Simulation summary

At the HSE06-D3(BJ)//r2SCAN+rVV10 level, the reaction Mo(CO)6 → Mo(CO)5* + CO at a full inhibitor layer of pivalic acid (bound by tBuCOOH + OH* → C5H9O2* + H2O; 2.8 per nm²) on amorphous SiO2 with 4.1 OH per 100 Å² of surface (simulation cell cross-section 1.45 nm²) (remark: not checked against measurements; one patch of a glass that a learned potential made; the slab has a lower form) shows a transition-state energy relative to the separated reactants of 1.53 eV, an ETS − EIS, with the adsorbed state as initial state (IS) of 2.10 eV, an increase in TS energy caused by the inhibitor, relative to the uninhibited surface, each at its best site of 1.28 eV, a ΔEr for forming the adsorbed products from the non-interacting reactants of 1.21 eV and an overall reaction energy, separated reactants to separated products of 1.39 eV.